r2SCAN gives orthorhombic Mn2FeOs2Ir [Pmma] a theoretical band gap of 0.00 eV.
HSE06 predicts that orthorhombic strontium gallate [Pnma] has a theoretical band gap of 4.68 eV. When SrGa2O4 (phase not stated) is measured, the optical gap is 4.7 eV (optical absorption).
HSE06 gives La3AsSe3 [R3c] a theoretical band gap of 1.45 eV.
PBE0 predicts that monoclinic Si2AsPCl2 [P2_1] has a theoretical band gap of 3.85 eV.